DFT-LDA predicts that MoAs in P3m1, #156 has a N(E) within ~0.4 eV of E_F of 0.493 states/eV per atom.
MACE-MPA-0 (machine-learned potential) predicts that the neutral H interstitial in USbTe in P4/nmm, #129 (24-atom simulation cell, with respect to the elemental phases) has a formation energy E_f of 0.3 eV.